## β-Al$_{2}$TiO$_{5}$ [No. 63], Fe-on-Al substitution (Fe$_{Al}$), 1/12 substitution
DD-r2SCANH results
calculated maximum gap around the Fermi energy: 5.531 eV
calculated energy gap between occupied and unoccupied states: 5.531 eV
total magnetization of the cell: 5 Bohr magnetons
largest local magnetic moment (spin contribution): 4.160 Bohr magnetons

## Ga$_{2}$AlAsS$_{3}$ [No. 8]
MGGAC results
remark: doubtful
hole conductivity effective mass (directional harmonic mean): 0.850 m₀

## CdSn$_{3}$Se$_{4}$ [No. 123], Ge-on-Sn substitution (Ge$_{Sn}$) (site 2 of 2), 1/12 substitution
r²SCAN results
remark: doubtful: the cells may differ in a second way, such as a distortion that only some of them made, so their differences needn't come from the stated change
substitution energy: 0.36 eV

## In$_{4}$S$_{3}$Se$_{3}$ [No. 6], isolated sheet, 2L
rVV10 results
remark: doubtful
electron work function: 4.94 eV

## AgCd$_{2}$AlSe$_{4}$ [No. 121]
HISS results
calculated minimum direct band gap: 2.231 eV

## Nb$_{3}$Ru$_{4}$Al [No. 123]
BEEF-vdW results
remark: doubtful: it includes the strain energy of another functional's geometry
heat of formation: -0.39 eV per atom

## CuInSiO4 [Imma], Bi substituting for Si, 1 in 6
GGA-PBEsol results
substitution energy: 4.11 eV

## Y$_{3}$Ru$_{3}$Zn$_{8}$ [No. 12], neutral vacant Y site (Va$_{Y}$) (12-fold site), pure-element reservoirs, 28-atom supercell
SG4 results
remark: doubtful: it includes the strain energy of another functional's geometry
formation enthalpy: 3.42 eV